Computed values

1. RbKCdTe (F-43m): HSE06 lowest Γ-point phonon frequency excluding acoustic modes (imaginary reported as negative) 40.37 cm⁻¹
2. V2MoFe (Fm-3m): HSE06 lowest Γ-point phonon frequency excluding acoustic modes (imaginary reported as negative) 236.6 cm⁻¹
3. DyCsSe2 (R-3m): MACE-MPA-0 (machine-learned potential) lowest Γ-point phonon frequency excluding acoustic modes (imaginary reported as negative) 50.55 cm⁻¹
4. Rh3GaGe2 (P6/mmm): MACE-MPA-0 (machine-learned potential) lowest Γ-point phonon frequency excluding acoustic modes (imaginary reported as negative) -85.42 cm⁻¹
5. Pt3Cu2Al (Cmmm): SevenNet-0 (machine-learned potential) lowest Γ-point phonon frequency excluding acoustic modes (imaginary reported as negative) 49.56 cm⁻¹
6. C20H8F2Mn2O8S2 (P-1): rVV10 lowest Γ-point phonon frequency excluding acoustic modes (imaginary reported as negative) 51.23 cm⁻¹
7. MgTiS3 (C2/c): MACE-MPA-0 (machine-learned potential) lowest Γ-point phonon frequency excluding acoustic modes (imaginary reported as negative) 62.49 cm⁻¹
8. Ag5Sn2 (P4/mmm): PBEsol lowest Γ-point phonon frequency excluding acoustic modes (imaginary reported as negative) 67.24 cm⁻¹